Calculated properties

Ge(100)-2×1 fully covered by Cl-Ge-Ge-Cl dimers, recoil ejection of Ge from the surface, kick along the outward normal to the Ge atom, which has 4 Ge-Ge bonds to the surface and lies 3.28 Å below the highest atom, 1.28 nm² cell at 0 K, one trajectory after a recoil of 10.42 eV / r2SCAN molecular dynamics / height of the Ge atom above its initial position at 100.35 fs 3.53 Å / height of the Ge atom above its initial position at 120.03 fs 4.02 Å / height of the Ge atom above its initial position at 141.93 fs 4.51 Å / height of the Ge atom above its initial position at 171.52 fs 5.07 Å / height of the Ge atom above its initial position at 202.78 fs 5.56 Å / height of the Ge atom above its initial position at 238.51 fs 6.02 Å